DFT results

Compound; Symmetry; System; Theory; Remark; Result
Ni substituting for Si at the asymmetric 104° grain boundary (2 -3 5)/(-1 0 -1) in MnP-type NiSi; -; antisite coverage 3.16 atoms/nm², most stable arrangement identified; GGA-PBEsol; "not checked against measurements; a lower structure may exist"; average ΔE_seg per antisite with respect to substitution in bulk NiSi (negative values favor segregation) -1.62 eV
Si(110) surface with all other surface sites capped by H; -; reaction SiH2Cl2(g) → SiH2Cl* + Cl* (dissociative adsorption) at two bonded surface atoms (bare Si and bare Si), surface cell area 1.25 nm²; transition-state theory on r²SCAN+rVV10; this method missed its lab check on barriers; "common logarithm of the barrier-crossing frequency per free site, in s⁻¹, from the gas at 1 Torr and 400 °C 2.8; common logarithm of the barrier-crossing frequency per free site, in s⁻¹, from the gas at 1 Torr and 600 °C 2.5; common logarithm of the barrier-crossing frequency per free site, in s⁻¹, from the gas at 1 Torr and 800 °C 2.3; common logarithm of the barrier-crossing frequency per free site, in s⁻¹, from the gas at 1 Torr and 1000 °C 2.2; log10 k_ads→TS (k in s⁻¹) at 400 °C 11.3; log10 k_ads→TS (k in s⁻¹) at 600 °C 11.4"
the gas-phase reaction ZrCp(NMe2)3 → ZrCp(NMe2)2 + NMe2; -; -; a collision-limit estimate on r²SCAN-D4//PBE0-D3(BJ); not checked against measurements; "log10 of an upper bound on the high-pressure rate constant in s⁻¹ at 200 °C -15.7; log10 of an upper bound on the high-pressure rate constant in s⁻¹ at 300 °C -9.5; log10 of an upper bound on the high-pressure rate constant in s⁻¹ at 400 °C -5.1"
an isolated pair of neutral Zn and Ba atoms; -; lowest electronic state found, the interaction energy over the bare nuclei's repulsion; scalar-relativistic r²SCAN; not checked against measurements; "V(r)/[Z₁Z₂e²/(4πε₀r)] at a separation of 2.2 Å 0.000198; V(r)/[Z₁Z₂e²/(4πε₀r)] at a separation of 2.4 Å 0.000113; V(r)/[Z₁Z₂e²/(4πε₀r)] at a separation of 2.6 Å 6.19e-05; V(r)/[Z₁Z₂e²/(4πε₀r)] at a separation of 2.8 Å 2.23e-05; V(r)/[Z₁Z₂e²/(4πε₀r)] at a separation of 3 Å 2.41e-06; V(r)/[Z₁Z₂e²/(4πε₀r)] at a separation of 3.25 Å -3.41e-06"
fluorinated α-Al2O3(1-102), with 8.2 terminal F and 8.2 bridging F per nm²; -; recoil ejection of F from the surface, kick along the outward normal to the F atom, which has 1 F-Al bond to the surface and lies 0.01 Å below the highest atom, 1.22 nm² cell at 0 K, one trajectory after a recoil of 8.636 eV; r²SCAN molecular dynamics; -; "mag. moment on the F (atomic spheres, 6 fs) 0.00 μB; mag. moment on the F (atomic spheres, 13.19 fs) 0.00 μB; mag. moment on the F (atomic spheres, 20.64 fs) 0.00 μB; mag. moment on the F (atomic spheres, 32 fs) 0.56 μB; mag. moment on the F (atomic spheres, 46.33 fs) 0.70 μB; mag. moment on the F (atomic spheres, 63.42 fs) 0.78 μB"
amorphous In-Ga-Zn oxide (In:Ga:Zn = 2:1:1); -; "O atom (bonded to 1 In, 1 Ga and 1 Zn; to 2 In, 1 Ga and 1 Zn without the defect; 3.12 Å from the defect) at interstitial H (charge -1; as a hydroxyl; nearest metals Ga at 2.4 Å, Ga at 2.7 Å, In at 2.7 Å, Ga at 2.8 Å and Ga at 3.1 Å)"; r²SCAN; "such values missed their lab check; a learned potential made the glass; the structure isn't a minimum in HSE06; it may ionize in a larger cell; metals trap two of the electrons, and in HSE06 such forms are almost never as stable as charge +1; the sign means little, as η is near 1"; "C_Q(¹⁷O) 4.05 MHz; quadrupole asymmetry parameter η 0.95"
non-crystalline Ta2O5 with 4.7 surface OH groups per square nanometer; -; "reaction Ru(tmm)(CO)3 → Ru(tmm)(CO)2* + CO (Ru(tmm)(CO)3 = tricarbonyl(trimethylenemethane)ruthenium) at a full inhibitor layer of butanethiol (bound by BuSH + OH* → C4H9S* + H2O; 3.1 per nm²), 1.27 nm² surface unit cell"; optB88-vdW//r²SCAN+rVV10; "not checked against measurements; from a constrained structure, not a true saddle; one patch of a glass that a learned potential made; the slab has a lower form"; "E_TS relative to the separated reactants 0.88 eV; energy barrier with respect to the adsorbed state 1.73 eV; E_TS(inhibited) − E_TS(uninhibited), each at its best site 0.34 eV"
gaseous CuCp(N2)⁻; -; doublet, anion of: (cyclopentadienyl)(dinitrogen)copper; ωB97X-D3(BJ); the ion is at best metastable; zero point energy (ZPE) 2.399 eV
CsCl-type NiAl(110)/15.5 O atoms per nm²/CsCl-type NiAl(110) junction; -; sequence from the lowest layer up, close-packed atomic rows parallel to each other; r²SCAN + Landauer transport; "this method missed its lab check on sharp joins of pure metals; an idealized interface; a lower structure may exist"; "specific resistance 9.15 fΩ m²; mean reflection coefficient for electrons 90.4 %; Landauer conductance per unit cross-sectional area 0.09878 ×10¹⁵ S/m²"
Pd7P3; R-3; r2SCAN-optimized geometry; HSE; -; mean Fermi velocity v_F 4.75 ×10⁵ m/s
aqueous-phase scission of the silicon–germanium bond in SiH(OH)2-GeH3 (a molecular model for SiGe) by the F⁻ ion; -; extra explicit waters: 3, etchant: 1 M, mechanism: associative; PBE0-D3(BJ)/SMD//B3LYP-D4; "this method missed its lab check; in ωB97M-V/SMD it lies below a neighboring minimum, so is no barrier from that side"; Gibbs free energy change ΔG on going from the separated reactants to the second TS (Si–Ge scission) at 25 °C 30.5 kJ mol⁻¹
aniline adsorbed on bare RuAl(110); -; coverage 1.00 per nm², intact; r²SCAN+rVV10; -; "surface deformation energy 0.36 eV; adsorbate preparation energy 1.11 eV; interaction energy of adsorbate and substrate frozen in their adsorbed geometries -3.86 eV; E_ads,nl (nonlocal dispersion part of the adsorption energy) -0.70 eV"
alpha-trisilicon tetranitride; -; Ga_Si, Wyckoff 6c, CN = 4 (N), d_avg = 1.73 Å; DD-RSH-CAM; "a lower state may be missing; this method missed its lab check on levels"; FWHM at room temperature of the luminescence from electron capture by a centre of charge 0 0.70 eV
non-crystalline HfO2 with 6.7 surface OH groups per square nanometer; -; "reaction O-H* + HfCp2Cl2 → O-Hf(C5H5)Cl2* + CpH (HfCp2Cl2 = dichlorobis(cyclopentadienyl)hafnium) at a full inhibitor layer of acetylacetone (enol) (bound by Hacac + OH* → C5H7O2* + H2O; 3.3 per nm²), 1.19 nm² periodic slab, gas held at 10 Pa"; transition-state theory on rev-vdW-DF2//r²SCAN+rVV10; "not checked against measurements; from a constrained structure, not a true saddle; one patch of a glass that a learned potential made; with estimated vibrations"; lg(k/s⁻¹) for the reaction starting from the adsorbed state, 250 °C -27.5
InGaZnO4 (amorphous); -; "Zn atom (with a share of the trapped electrons; neighbours O at 2.01 and 2.12 Å; nearest metal Zn at 2.44 Å; 1.78 Å from the defect) at an O vacancy (charge 0; the missing O was bonded to 1 Ga and 2 Zn; nearest metals Zn at 1.8 Å, Zn at 2.4 Å, Ga at 3.5 Å, Zn at 3.6 Å and Zn at 3.6 Å)"; HSE06 on r²SCAN geometries; "such values missed their lab check; a learned potential made the glass; it may ionize in a larger cell; includes a lasting rearrangement of the glass"; "⁶⁷Zn quadrupole coupling constant (C_Q) 36.1 MHz; quadrupole asymmetry parameter η 0.76"
the reaction N2O* → NO* + N* on Cu(111); -; -; RPBE//rev-vdW-DF2; not checked against measurements; reaction energy for separately adsorbed reactants and products 1.51 eV